First-principles data

- hydroxylated α-Al₂O₃(0001) surface with 15.3 bridging OH groups per nm², F atom (in F3Mo; bonded to Mo; accepting an H bond from O; one of 3 alike) of the adsorbed product of the step O-H* + (O)2MoF4* → (O)3MoF3* + HF (earlier: MoF6 binds at O-H and loses F as HF, then the grafted group loses F as HF to another O-H), coverage 0.73 per nm²: HSE06 ΔSCF on r2SCAN+rVV10 geometries (remark: its lab check passed, but had no case like this; the product may have lower forms) core-level F 1s binding energy (from the vacuum level of the adsorbate-free surface, calibrated to one measured line) 688.20 eV
- Si (Fd-3m), ordered Zn-for-Si substitution (1 per 16 Si sites), neutral Si15Zn cell of symmetry F-43m, in tension along [111], other stresses relaxed: PBEsol (remark: not checked against measurements; earlier instabilities weren't tested) ideal tensile strength (first peak of the true stress) 18.8 GPa, engineering tensile strain at the peak stress 20 %, change in the ideal tensile strength from the pure host's -7.2 %
- wurtzite GaN, osmium substituting for gallium (Os_{Ga}), net spin 1 μB at charge +2 and 0 μB at charge +1: r2SCAN + one-dimensional multiphonon theory with HSE06 coupling (remark: other routes probably dominate; such values missed their lab check badly, and real capture can be far faster) direct multiphonon capture cross-section at 300 K (electron capture at charge +2) 1.5e-23 cm²
- gas-phase DI process e⁻ + Ru(CO)₄(OH₂) → 2e⁻ + Ru(CO)₄⁺ + H₂O: r2SCAN-D4//ωB97X-D3(BJ) (remark: not checked against measurements) thermochemical threshold energy at 0 K 8.08 eV
- amorphous oxide with a metal composition of In:Ga:Zn = 1:1:2, Zn atom (bonded to 4 O; 3.92 Å from the defect) at an O vacancy (charge 0; the missing O was bonded to 1 In, 1 Ga and 2 Zn; nearest metals Zn at 1.6 Å, In at 1.9 Å, Zn at 2.3 Å, Ga at 2.5 Å and Zn at 3.2 Å): r²SCAN (remark: not checked against measurements; a learned potential made the glass; it may ionize in a larger cell; includes a lasting rearrangement of the glass; with the core hole its sign may differ) initial-state Zn 1s binding-energy shift (relative to its element's mean in the defect-free film) -0.32 eV, initial-state Zn 1s binding-energy shift (relative to the same atom without the defect) 0.01 eV
- La on Hf's site in a stack of monoclinic HfO₂(010) between Mo(110) electrodes, 10.4 Å from the electrode's outer plane at interface 1, in the monoclinic HfO2, at a site bonded to 7 O, 9.4×10¹³ per cm²: LAK (remark: one site in one model) charge state at the electrode's Fermi level -1 e, number of Bader electrons that the electrode gains from the defect -0.27, Bader charge of the La atom 2.17 e
- aqueous [Cu(C2H7NO)(H2O)4]²⁺, octahedral, doublet, ligand bound by 1 alcohol OH and 1 amine N, protonated at coordinated alcohol O; ligand, in any protonation state: ethanolamine: ωB97M-V/SMD//B3LYP-D4 with no outer waters Wiberg bond order from Cu to the ligand's amine N 0.30, Wiberg bond order from Cu to the ligand's alcohol OH 0.15, lowest Wiberg bond order from Cu to water 0.07, highest Wiberg bond order from Cu to water 0.17
- ZnEt2 adsorbed on Ru(0001), with a quarter layer of O in hcp hollows (2×2), coverage 0.57 per nm², reacted: split into ZnC2H5 (on Ru) and C2H5 (on Ru), 1 Zn-C bond opened: r2SCAN+rVV10 (remark: not checked against measurements; other products may be lower) reactive adsorption energy from the gas (negative if exothermic) -2.17 eV
- the reaction CH3NH2* → CH3NH* + H* on N/Ti-terminated TiN(100): harmonic transition-state theory on r2SCAN+rVV10//rev-vdW-DF2 (remark: the same calculation in rev-vdW-DF2 missed its lab check on barriers) log10 of the forward rate constant in s⁻¹ (200 °C) 3.1, log10 of the forward rate constant in s⁻¹ (300 °C) 4.8, log10 of the forward rate constant in s⁻¹ (400 °C) 6.0, log10 of the backward rate constant in s⁻¹ (300 °C, per site at unit coverages) 7.2, log10 of the reaction probability per collision from the gas (300 °C) -2.7
- Ba in place of Hf at the 180° domain wall on (010) in polar orthorhombic (Pca21) Hf0.5Zr0.5O2, with the tetragonal pattern reversed and the polar layers in register, which is locally Pbca, cations ordered in planes that alternate along c, charge -2, defect at (0, 0, 0) of the non-polar parent's cell, one defect per 53 Å² of wall, wall moving with oxygen crossing the cation plane: r2SCAN+rVV10 (remark: not checked against measurements) barrier for the same area of wall without the defect 0.743 eV
- amorphous oxide with a metal composition of In:Ga:Zn = 10:1:1, In atom (with a share of the trapped electrons; neighbours O at 2.11, 2.14, 2.24, 2.29 and 2.31 Å; nearest metal In at 2.88 Å; 1.91 Å from the defect) at an O vacancy (charge 0; the missing O was bonded to 3 In; nearest metals In at 1.3 Å, In at 1.9 Å, In at 2.5 Å, In at 3.6 Å and In at 3.6 Å): LAK ΔSCF on r2SCAN geometries (remark: not checked against measurements; a learned potential made the glass; includes a lasting rearrangement of the glass) core-level In 3d binding-energy shift (relative to its element's mean in the defect-free film) -0.42 eV
- a-HfO₂ (6.7 OH/nm²), H2 adsorbed on a full inhibitor layer of trimethoxy(propyl)silane (bound by Si(nPr)(OMe)3 + H* → SiC5H13O2* + CH4O; 2.5 per nm²), 1.19 nm² cell, gas at 10 Pa: transition-state theory on rev-vdW-DF2//r2SCAN+rVV10 (remark: r2SCAN+rVV10 missed its lab check on layers' densities and losses; one patch of a glass that a learned potential made; the reference surface relaxed to a lower form) log10 of the equilibrium fractional coverage by the intact molecule, ignoring reactions (250 °C) -6.8
- the reaction HfI* → Hf* + I* on Si-terminated HfSi(210) (axes b < c < a): harmonic transition-state theory on RPBE//rev-vdW-DF2 log10 of the forward rate constant in s⁻¹ (200 °C) 2.7, log10 of the forward rate constant in s⁻¹ (300 °C) 4.4, log10 of the forward rate constant in s⁻¹ (400 °C) 5.6, log10 of the backward rate constant in s⁻¹ (300 °C, per site at unit coverages) 12.9
- (Zn, Mo)-codoped w-GaN with Zn on 12.5% and Mo on 4.17% of cation sites, stress-free, one quasi-random Ga40Zn6Mo2N48 cell: r2SCAN+rVV10 (remark: this method missed its lab check) optical permittivity perpendicular to c 6.14, optical permittivity along c 6.47
- F on O's site in amorphous In-Ga oxide (In:Ga = 1:5), at an O site originally bonded to Ga at 1.85 Å, Ga at 1.86 Å, In at 2.18 Å: DD-PBE0 (remark: a learned potential made the glass; not checked against measurements; one site in one model) transition level below conduction band (+1/-1) 0.10 eV
- SiO₂ (amorphous, Si-CH₃ coverage 4.1 nm⁻²), O atom (in C5H2F6O2; bonded to C, and to Si of the surface; accepting an H bond from O) of reacted hexafluoroacetylacetone (enol) (turned into C6H5F6O2 (with CH3 from the slab, on Si)), coverage 0.69 per nm²: HSE06 ΔSCF on r2SCAN+rVV10 geometries (remark: not checked against measurements; one small patch, and a learned potential made the glass; other products may be lower) core-level O 1s binding-energy shift (relative to O bonded to C in gaseous Hhfac) -1.15 eV